First-principles data

At the PET-OMat-S (machine-learned potential) level, AlGa3Sb4 (P-43m) shows a GaSb–AlSb mixing energy (F-43m endmembers as reference) of 1.262 meV per atom.